Calculated properties

MoNb₂N₃ (Cm, #8)
functional: DFT-r2SCAN
avg. NN distance at the Mo site (6 neighbors): 2.211 Å

HfMoS₄ (C2/c, #15)
functional: r²SCAN+rVV10
avg. NN distance at the Mo site (6 neighbors): 2.463 Å